Simulation summary

| Crystal | Space group | Case | Method | Remark | Phonon-scattering resonance frequency f_res [THz] |
|---|---|---|---|---|---|
| zinc blende indium phosphide | - | Be substitutional on In (Be_In), q = -1 | HSE06 (partly with r2SCAN force constants) + T-matrix | not checked against measurements; the defect's scattering is probably a little low; a weak resonance can come from the cell's size | 3.3 |
| 4H-silicon carbide | P63mc, hexagonal | Bi substitutional on Si (Bi_Si), polytype 4H, h site of the Si sublattice, defect charge +1 | HSE06 (partly with r2SCAN force constants) + T-matrix | not checked against measurements; the defect's scattering is probably a little low; a weak resonance can come from the cell's size; from a small supercell, whose images affect the defect strongly | 3.5 |
| wurtzite zinc oxide | P63mc, hexagonal | Cd substitutional on Zn (Cd_Zn), charge state q = 0 | PBEsol (partly with r2SCAN force constants) + T-matrix | not checked against measurements | 2.0 |
| diamond (carbon) | - | substitutional Pd (Pd_C), q = +2 | r2SCAN + T-matrix | not checked against measurements | 5.8 |
| diamond cubic Si | Fd-3m | In on Si's site, charge -1 | HSE06 (partly with r2SCAN force constants) + T-matrix | not checked against measurements | 2.4 |
| periclase (magnesium oxide) | - | Nb substitutional on Mg (Nb_Mg), q = +3 | r2SCAN + T-matrix | not checked against measurements; the defect's scattering is probably a little low; a weak resonance can come from the cell's size | 4.8 |
| zinc blende gallium arsenide | F-43m, cubic | Cu at an interstitial site (Cu_i), q = +1 | HSE06 (partly with r2SCAN force constants) + T-matrix | not checked against measurements; the defect's scattering is probably a little low; a weak resonance can come from the cell's size; rough, as it relaxed to another structure than r2SCAN's; that move may be an artifact of one k-point | 1.5 |
| zinc blende indium arsenide | - | Mg substitutional on In (Mg_In), q = -1 | r2SCAN + T-matrix | not checked against measurements; the defect's scattering is probably a little low; a weak resonance can come from the cell's size; the change in the bonds probably reaches beyond the atoms calculated; the host's gap nearly or wholly closes in this functional | 2.4 |
| B3 aluminum antimonide | - | C substitutional on Sb (C_Sb), q = -1 | r2SCAN + T-matrix | not checked against measurements; the defect's scattering is probably a little low; a weak resonance can come from the cell's size | 3.2 |
| zinc-blende BP | F-43m | As on P's site, neutral | HSE06 (partly with r2SCAN force constants) + T-matrix | not checked against measurements | 5.8 |
| beta-silicon nitride | - | vanadium substitutional on Si, charge state -1, 2 unpaired electrons | HSE06 (partly with r2SCAN force constants) + T-matrix | not checked against measurements; the defect's scattering is probably a little low; a weak resonance can come from the cell's size; leaves out scattering by the defect's spin or reorientation; this method makes the pure crystal's conductivity far too high | 4.8 |
| wurtzite GaN | P63mc | K on Ga's site, charge -2 | PBEsol (partly with r2SCAN force constants) + T-matrix | not checked against measurements; the defect's scattering is probably a little low; a weak resonance can come from the cell's size | 2.6 |
| BN | F-43m | interstitial H, charge +1 | HSE06 (partly with r2SCAN force constants) + T-matrix | not checked against measurements; the defect's scattering is probably a little low; a weak resonance can come from the cell's size; from a small supercell, whose images affect the defect strongly; rough, as an atom is too loosely held to be harmonic | 8.1 |
| cubic BAs | F-43m | interstitial Cr, neutral | PBEsol (partly with r2SCAN force constants) + T-matrix | not checked against measurements; from a small supercell, whose images affect the defect strongly | 3.6 |
| ZnInGaO4 | R3m | Sb on In's site, ordered model, charge +2 | HSE06 (partly with r2SCAN force constants) + T-matrix | not checked against measurements; the defect's scattering is probably a little low; a weak resonance can come from the cell's size; the real, disordered material conducts heat much less well | 2.6 |
| B3 aluminum phosphide | - | Ta substitutional on Al (Ta_Al), neutral charge state, spin magnetic moment 2 μ_B | r2SCAN + T-matrix | not checked against measurements; leaves out scattering by the defect's spin or reorientation | 2.1 |